Computed values

AlCrO3 (space group R-3, rhombohedral) / r²SCAN+U / magnetic moment per atom: 0.00 μ_B/atom
Ca2PF (space group Pnma, orthorhombic) / DFT (r2SCAN) / computed lowest direct bandgap: 1.36 eV